Within r2SCAN ΔSCF, the H$_\text{i}$-N$_\text{Si}$ associate in silicon (charge 0, atom: Si with 1 H at 1.47 Å and 3 Si at 2.32 to 2.33 Å, 1.5 Å from the defect) (remark: such values missed their lab check; one k-point can split like atoms by about 0.3 eV; the frozen core may make Si's shifts 10 to 20% too large; r2SCAN's shift here is over 100% off that measured for like bonds) is found to have an initial-state Si 2p binding-energy shift with respect to the pristine crystal of -0.49 eV and a screening contribution to the Si 2p binding-energy shift with respect to the pristine crystal of 0.18 eV.